Calculated properties

1. amorphous InGaZnO4 (quenching rate = 270 K/ps) with one O atom replaced by N: DD-PBE0 (remark: a learned potential made the glass; not checked against measurements, and a related check on crystals missed; a single hole may be bound too weakly) σ[ε(+1/0)], site-to-site 0.39 eV, σ[ε(0/-1)], site-to-site 0.41 eV, standard deviation across defect sites of the +1/0 thermodynamic transition level measured from the valence band edge 0.39 eV, standard deviation across defect sites of the 0/-1 thermodynamic transition level measured from the valence band edge 0.39 eV